Computed values

Sb7Te (R-3m) | r2SCAN+rVV10 | shear modulus μ: 10 GPa | E-modulus: 27 GPa
Ba2(PO4)I (Pbca) | HSE | computed direct gap Eg^dir: 5.52 eV